First-principles data

Compound & Space group & System & Functional & Net spin on all the Al atoms [electrons] & Net spin on all the Fe atoms [electrons] & Net spin on all the O atoms [electrons] \\
\hline
alpha-Al2O3 & R-3c & Fe on Al's site, charge +2, spin 3/2, about C3 symmetry & r2SCAN on HSE06 geometries & 0.03 & 2.50 & 0.47 \\